First-principles data

When garnet-type Mn3Fe2Ge3O12 is calculated with r2SCAN+U (remark: without LO-TO splitting), the highest-frequency Γ mode without LO–TO splitting is 835 1/cm.

We ran DFT-r2SCAN on Ca4TaN4 (P-1) and found that its centroid of the phonon DOS is 308 1/cm, its Debye temp. (from avg. phonon frequency) is 591 K, its max. phononic bandgap width is 106 1/cm, its zero-point energy correction is 57.3 meV atom⁻¹ and its specific heat at constant volume at 298 K is 0.460 J g⁻¹ K⁻¹.

When La2Mg4RhAg (#38) is calculated with DFT-r2SCAN, the intraband plasma frequency Ωp is 3.0 eV, the square root of the mean-square Fermi velocity is 0.40 ×10⁶ m/s, the electron–phonon coupling-weighted log-average phonon energy ħω_log is 10 meV, the Allen–Dynes root-mean-square phonon frequency ω2 is 15 meV, the λ⟨(ħω)²⟩ is 76 meV² and the λ-weighted median phonon energy is 9.2 meV.

When RbNdW2O8 (#15) (at T = 600 K) is calculated with DFT-r2SCAN, the κL ∥ a (within one 100 nm grain) is 1.6 W m⁻¹ K⁻¹, the grain-interior phonon thermal conductivity parallel to b at 100 nm grain size is 1.2 W m⁻¹ K⁻¹ and the intragranular κ_lat along the c axis (grain size 100 nm) is 1.8 W m⁻¹ K⁻¹.